Compound, Space group, System, Theory, Result
LiCd2GaS4, I-42m, "+3% biaxial strain in the (001) plane, other dimensions held", DFT (r2SCAN), "energy relative to the unstrained cell 12.97 meV/atom; mean in-plane stress, positive in tension 2.856 GPa"
rock-salt stannous telluride, -, +1% biaxial strain in the (111) plane, PET-OMat-S (machine-learned potential), "energy relative to the unstrained cell 1.081 meV/atom; mean in-plane stress, positive in tension 0.488 GPa"
GaPSSe3, P1, +1.5% biaxial strain in the (001) plane, DFT (r2SCAN), "energy relative to the unstrained cell 0.716 meV/atom; mean in-plane stress, positive in tension 0.294 GPa"
α-trisilicon tetranitride, -, +6.75% shear strain between [0001] and [11-20], PET-OMat-S+D3(BJ) (machine-learned potential), energy relative to the unstrained cell 19.33 meV/atom; shear stress 8.985 GPa